crystal  symmetry  case  functional  theoretical smallest direct gap [eV]  experimental value
Mg2TlInH6  P4/mmm  +2.4% biaxial strain in the (100) plane  HSE06@PBE  2.386  -
GeSnS2Se2  -  sheet  hybrid DFT (HSE06)  1.107  -
In2GaP3  Imm2  -1.6% uniaxial strain along [001]  HSE06@PBE  1.585  -
KLaHf2O6  Fm-3m, no. 225  at 8 GPa  hybrid DFT (HSE06)  4.727  -
LiNbO3  P21/c, no. 14  uniaxial [100] strain of -1.5%  DFT (PBEsol)  3.443  unstrained LiNbO3 (R3c): smallest direct gap = 4.3 eV (single crystal, 298 K, direct transition)
PtSe2  -  two-dimensional crystal, in-plane uniaxial ε = +1%, ⊥ shortest lattice translation  HSEsol  2.151  -
Cd2ZnSeTe2  Imm2, no. 44  biaxially strained by +2% in the (100) plane  HSE06@PBE  1.052  -
Ba3SrSn4O12  Pmm2, no. 25  uniaxial [100] strain of +2.4%  DFT (PBEsol)  1.147  -